Calculated properties

compound & space group & case & method & result \\
\hline
Ca$_3$S$_2$Se & P-6m2 & (11-20) face, film thickness 6.0 Å & r²SCAN & mean distance to the nearest neighbour 2.721 Å; distance between the film's outermost nuclei 4.348 Å; shortest distance between two atoms 2.634 Å \\
Sb$_4$AsPS$_4$ & Cm & (010) face, film thickness 7.9 Å & GGA-PBEsol & mean distance to the nearest neighbour 2.468 Å; distance between the film's outermost nuclei 6.848 Å; shortest distance between two atoms 2.333 Å \\
NaTaO$_3$ & Cmcm & (100) face, film thickness 3.6 Å & GGA-PBE & mean distance to the nearest neighbour 1.988 Å; distance between the film's outermost nuclei 2.466 Å; shortest distance between two atoms 1.877 Å \\
ordered CdSe$_{0.5}$Te$_{0.5}$ & P3m1 & (11-20) face, film thickness 8.9 Å & GGA-PBEsol & mean distance to the nearest neighbour 2.642 Å; distance between the film's outermost nuclei 7.463 Å; shortest distance between two atoms 2.571 Å \\
tetragonal YC$_2$ & I4/mmm & (100) face, film thickness 9.1 Å & r²SCAN & mean distance to the nearest neighbour 1.684 Å; distance between the film's outermost nuclei 7.546 Å; shortest distance between two atoms 1.275 Å \\
AlBN$_2$ & P3m1 & (11-20) face, film thickness 8.6 Å & GGA-PBEsol & mean distance to the nearest neighbour 1.593 Å; distance between the film's outermost nuclei 7.439 Å; shortest distance between two atoms 1.440 Å \\
CoMn & Pm-3m & (110) face, film thickness 7.9 Å & GGA-PBEsol & mean distance to the nearest neighbour 2.365 Å; distance between the film's outermost nuclei 6.049 Å; shortest distance between two atoms 2.304 Å \\
Nb$_3$V & Pmma & (100) face, film thickness 6.4 Å & GGA-PBEsol & mean distance to the nearest neighbour 2.584 Å; distance between the film's outermost nuclei 4.760 Å; shortest distance between two atoms 2.382 Å \\
ordered NiGe$_{0.5}$Si$_{0.5}$ & Pmn2$_1$ & (010) face, film thickness 16.0 Å & GGA-PBE & mean distance to the nearest neighbour 2.327 Å; distance between the film's outermost nuclei 15.24 Å; shortest distance between two atoms 2.265 Å \\
orthorhombic BaI2 & Pnma & (001) surface, 21.7 Å film & GGA-PBE & mean distance to the nearest neighbour 3.508 Å; distance between the film's outermost nuclei 20.45 Å; shortest distance between two atoms 3.433 Å \\
Na2PbO2 & P212121 & (010) surface, 10.1 Å film & GGA-PBEsol & mean distance to the nearest neighbour 2.219 Å; distance between the film's outermost nuclei 9.745 Å; shortest distance between two atoms 2.167 Å \\
PtCdAl$_2$ & P-3m1 & (10-10) face, film thickness 3.6 Å & GGA-PBEsol & mean distance to the nearest neighbour 2.515 Å; distance between the film's outermost nuclei 2.691 Å; shortest distance between two atoms 2.453 Å \\
MnAl & P4/mmm & (110) face, film thickness 7.7 Å & GGA-PBEsol & mean distance to the nearest neighbour 2.555 Å; distance between the film's outermost nuclei 5.963 Å; shortest distance between two atoms 2.523 Å \\
RuCoSi$_2$ & P2$_1$ & (100) face, film thickness 4.6 Å & GGA-PBEsol & mean distance to the nearest neighbour 2.310 Å; distance between the film's outermost nuclei 3.334 Å; shortest distance between two atoms 2.300 Å \\
FeB-type TiSi & Pnma & (001) face, film thickness 5.0 Å & GGA-PBEsol & mean distance to the nearest neighbour 2.454 Å; distance between the film's outermost nuclei 4.308 Å; shortest distance between two atoms 2.372 Å \\
TiN & - & (001) face, film thickness 10.5 Å & GGA-PBEsol & mean distance to the nearest neighbour 2.060 Å; distance between the film's outermost nuclei 8.542 Å; shortest distance between two atoms 1.993 Å \\
fluorite-type Al$_2$Cu & - & (110) face, film thickness 4.0 Å & GGA-PBEsol & mean distance to the nearest neighbour 2.457 Å; distance between the film's outermost nuclei 2.084 Å; shortest distance between two atoms 2.457 Å \\
HfNbCN & R3m & (11-20) face, film thickness 6.4 Å & GGA-PBE & mean distance to the nearest neighbour 2.117 Å; distance between the film's outermost nuclei 4.795 Å; shortest distance between two atoms 2.068 Å \\
alpha-quartz SiO$_2$ & - & (0001) face, film thickness 7.4 Å & GGA-PBE & mean distance to the nearest neighbour 1.592 Å; distance between the film's outermost nuclei 6.657 Å; shortest distance between two atoms 1.523 Å \\
MgLaAuAl & F-43m & (110) face, film thickness 7.6 Å & GGA-PBE & mean distance to the nearest neighbour 2.971 Å; distance between the film's outermost nuclei 5.840 Å; shortest distance between two atoms 2.923 Å \\
ordered Ga$_{1.5}$Al$_{1.5}$As$_{1.5}$Sb$_{0.5}$Bi & Cm & (010) face, film thickness 6.4 Å & GGA-PBE & mean distance to the nearest neighbour 2.551 Å; distance between the film's outermost nuclei 5.113 Å; shortest distance between two atoms 2.475 Å \\
Cu3Ti-type Cu$_3$Sn & - & (100) face, film thickness 4.3 Å & r²SCAN & mean distance to the nearest neighbour 2.597 Å; distance between the film's outermost nuclei 2.660 Å; shortest distance between two atoms 2.532 Å \\
ordered Zr$_{0.25}$Hf$_{0.75}$O$_2$ & Cmmm & (100) face, film thickness 3.4 Å & r²SCAN & mean distance to the nearest neighbour 2.043 Å; distance between the film's outermost nuclei 2.558 Å; shortest distance between two atoms 2.029 Å \\
TiPI & P3m1 & sheet, 2 layers & PBE+D3(BJ) & mean distance to the nearest neighbour 2.563 Å; height between the outermost atoms 9.157 Å; mean spacing of the layers 6.054 Å \\
In3PAs2 & Imm2 & (010) surface, 6.4 Å film & GGA-PBEsol & mean distance to the nearest neighbour 2.581 Å; distance between the film's outermost nuclei 4.769 Å; shortest distance between two atoms 2.558 Å \\
PtPd$_3$Ni$_2$Si$_3$ & Amm2 & (010) face, film thickness 5.3 Å & GGA-PBEsol & mean distance to the nearest neighbour 2.308 Å; distance between the film's outermost nuclei 4.119 Å; shortest distance between two atoms 2.241 Å \\
ordered Si$_{1.5}$Ge$_{0.5}$C & I-4m2 & (100) face, film thickness 9.8 Å & GGA-PBEsol & mean distance to the nearest neighbour 1.955 Å; distance between the film's outermost nuclei 9.537 Å; shortest distance between two atoms 1.807 Å \\
rock-salt YSb & Fm-3m & (001) surface, 18.3 Å film & GGA-PBEsol & mean distance to the nearest neighbour 3.031 Å; distance between the film's outermost nuclei 15.55 Å; shortest distance between two atoms 2.972 Å \\
SnSeTe & P3m1 & two-dimensional structure, 2 monolayers & PBE+D3(BJ) & mean distance to the nearest neighbour 2.827 Å; height between the outermost atoms 9.581 Å; mean spacing of the layers 6.175 Å \\
Cu2Sb-type MnAlGe & P4/nmm & (100) surface, 3.8 Å film & GGA-PBEsol & mean distance to the nearest neighbour 2.492 Å; distance between the film's outermost nuclei 2.652 Å; shortest distance between two atoms 2.486 Å \\
ordered Ta$_{0.5}$Nb$_{0.5}$As$_{0.5}$P$_{0.5}$ & Imm2 & (100) face, film thickness 8.4 Å & GGA-PBEsol & mean distance to the nearest neighbour 2.481 Å; distance between the film's outermost nuclei 6.989 Å; shortest distance between two atoms 2.349 Å \\
FeB4 & Pnnm & (010) surface, 10.5 Å film & GGA-PBEsol & mean distance to the nearest neighbour 1.742 Å; distance between the film's outermost nuclei 9.960 Å; shortest distance between two atoms 1.631 Å \\